First-principles data

- α-cristobalite SiO2(101) with 4.9 single silanols per nm², band of the Si-O stretch of OH bonded to Si (mixed with the motion of the slab's own bonds; bend of OH bonded to Ge; 6 modes per cell) at the reacting site before the step Ge-O-H* + HfCl4 → Ge-O-HfCl3* + HCl (earlier: GeCl4 binds at O-H and loses Cl as HCl, then H2O replaces the grafted group's Cl with OH, releasing HCl (three times)), 1.6 nm² cell: rev-vdW-DF2 (remark: such values missed their lab check in r2SCAN+rVV10) harmonic wavenumber (intensity-weighted mean) 896 cm-1